First-principles data

Q: What does GGA-PBEsol give for Ca₄FeO₅(100) surface [I4/m] (t_film = 3.7 Å)?
A: The γ_surf is 0.9 J/m^2.

Q: What does r²SCAN give for the (11-20) surface of SrAl2 [P6/mmm] (6.9 Å film) (remark: doubtful: it includes the strain energy of another functional's geometry)?
A: The γ_surf is 1.1 J/m^2.

Task: estimate the PET-MAD-S 1.6 (machine-learned potential) result for the (100) surface of In8Al [I4/mmm] (20.3 Å film).
Answer: γ_surf 0.4 J/m^2

Task: estimate the PET-OMAD-S (machine-learned potential) result for orthorhombic PtSi(001) surface [Pnma] (t_film = 11.8 Å).
Answer: γ_surf 1.7 J/m^2